Computed values

When a Br-on-Se substitution (site 3 of 8) in Hf2ZrSnSe8 (P3m1, No. 156) (1-in-24 replacement) is calculated with HSE06+D3(BJ), the computed gap between filled and empty levels is 0.000 eV.

We ran DD-RSH-CAM on a Mo-on-vanadium substitution in NaCaVO4 (Cmcm, No. 63) (1-in-4 replacement) and found that its computed gap between filled and empty levels is 4.347 eV, its net spin moment of the cell is 1 μB and its largest spin moment on one atom is 0.542 μB.

When a P-on-Mo substitution in molybdic oxide-II (1-in-8 replacement) is calculated with rVV10, the computed gap between filled and empty levels is 0.410 eV.

We ran rMS-RPBEl on the neutral Sb vacancy (site 2 of 2) in In7PAs4Sb2 (P1, No. 1) (periodic cell with 28 atoms) and found that its computed gap between filled and empty levels is 0.000 eV.

We ran DFT-PBEsol on the neutral Na vacancy (site 2 of 2) in RbK3Na2As2 (P3m1, No. 156) (periodic cell with 32 atoms) and found that its computed gap between filled and empty levels is 0.000 eV.

We ran DFT-PBEsol on a Cl-on-O substitution (site 3 of 3) in C3S (P63mc, No. 186) (1-in-20 replacement) and found that its computed gap between filled and empty levels is 0.854 eV.

We ran DFT-HSE06 on V substituting for Si (site 4 of 4) in SiO2 (C2) (12.5% V) and found that its computed gap between filled and empty levels is 2.933 eV, its net spin moment of the cell is 1 μB and its largest spin moment on one atom is 0.725 μB.

When Ba3Al2Sn3 (P21/m) is calculated with r²SCAN+D3(BJ), the computed gap between filled and empty levels is 0.000 eV.

We ran DFT-HSE06 on a Sb-on-Sn substitution in CaLaAuSn (F-43m, No. 216) (1-in-8 replacement) and found that its computed gap between filled and empty levels is 0.000 eV and its largest spin moment on one atom is 0.046 μB.

We ran DFT-PBEsol on a Sn-on-Si substitution in Ge3Si (Pmmn, No. 59) (x_Sn = 25%) and found that its computed gap between filled and empty levels is 0.000 eV.

When Cd2HgSSe2 (P3m1, No. 156) is calculated with DFT-PBEsol, the computed gap between filled and empty levels is 0.000 eV.

We ran r²SCAN0 on the neutral Hg vacancy (site 1 of 3) in CdHg3Zn4S8 (P3m1, No. 156) (periodic cell with 48 atoms) and found that its computed gap between filled and empty levels is 0.000 eV.